Calculated properties

We ran DFT (PBEsol) on zirconium germanate in I41/amd and found that its lowest optical phonon at the zone centre (negative if imaginary) is 98.95 cm⁻¹. When C22H19NOSe in P1 (at 1 gigapascals) is calculated with MACE-MPA-0+D3(BJ) (machine-learned potential), the lowest optical phonon at the zone centre (negative if imaginary) is 43.32 cm⁻¹. We ran MACE-MPA-0 (machine-learned potential) on LiZrPdIn in P-43m and found that its lowest optical phonon at the zone centre (negative if imaginary) is 49.78 cm⁻¹. When C4F12O5Sb2 in C2/c (at 3 gigapascals) is calculated with r2SCAN+D3(BJ), the lowest optical phonon at the zone centre (negative if imaginary) is 39.00 cm⁻¹.